1. GeSe, two-dimensional crystal: HSE06 calculated bandgap energy 1.5 eV
2. ZrPtS4 (P2/m, #10), ε_biax = -2% in the (100) plane: HSE06@PBE calculated bandgap energy 1.1 eV
3. MgTiO3 (R3m, #160): HSE03 calculated bandgap energy 3.5 eV [experiment: MgTiO3 (R-3): band gap 3.7 eV (298 K)]
4. MgBi2HfO6 (R3, #146): HSE03 calculated bandgap energy 4.0 eV
5. K2TeCl6 (Fm-3m, #225), external pressure of 1 GPa: WC calculated bandgap energy 2.2 eV
6. calcite-type ScBO3: HSE06 calculated bandgap energy 6.3 eV
7. PbSi4C4Sn (P3m1), +2.4% biaxial strain in the (0001) plane: PBEsol calculated bandgap energy 0.0 eV
8. La2S2Te (I4/mmm), at 4 GPa: GW (G₀W₀@PBE) calculated bandgap energy 1.5 eV
9. SnTi3S8 (P-4, #81): GW (G₀W₀@PBE) calculated bandgap energy 2.6 eV
10. HfGeO4 (P-4m2, #115): GW (G₀W₀@PBE) calculated bandgap energy 2.4 eV
11. Y2SSe2 (P-6m2), +1% biaxial strain in the (0001) plane: HSE06@PBE calculated bandgap energy 1.9 eV
12. Al2Au (I4/mcm, #140), ε_biax = +0.75% in the (110) plane: PBEsol calculated bandgap energy 0.0 eV [experiment: unstrained Al2Au (Fm-3m): band gap 0 eV (a metal, no gap)]